When AlGaAsSb(11-20) (R3m) (6.2 Å slab) is calculated with DFT-PBE, the workfunction is 4.91 eV.
When ordered In0.75Ga0.25N(010) (Cm) (8.7 Å slab) is calculated with DFT-PBE, the E_vac − E_VBM is 5.36 eV.
When Y4AsPS3 (P-6m2) is calculated with DFT-PBEsol, the single-crystal elastic constant C44 is 29.16 GPa, the highest phonon frequency at q = 0 for the cell used in the calculation is 369.4 cm⁻¹, the Voigt-Reuss-Hill Poisson ratio ν_VRH is 0.301, the longitudinal wave speed c_L in a polycrystal is 5.187 km s⁻¹, the S-wave velocity of the polycrystalline material is 2.768 km s⁻¹ and the θ_D^el is 318.9 K.
When Si substituting for N (site 1 of 2) in YSc2N3 (C2/m) (1 in 15) is calculated with MACE-MPA-0 (machine-learned potential), the ΔE_sub is 5.31 eV.
When a thin (111)-oriented layer of Rb2SbCl6 (about 12 Å thick, with potassium in place of the outermost rubidium) is calculated with DFT-PBEsol, the workfunction is 5.42 eV.
We ran rev-vdW-DF2 on an atomically thin sheet of C (R-3m) (2-layer stack) and found that its cleavage energy E_cl is 0.37 J/m^2.
When the (10-10) surface of 6H-ZnS (P63mc) (11.1 Å film) is calculated with DFT (LDA) (remark: doubtful: it includes the strain energy of another functional's geometry), the γ_surf is 1.07 J/m^2.
We ran DFT (LDA) on MgTe(001) (Fm-3m) (11.9 Å slab) and found that its E_vac − E_CBM is 4.55 eV.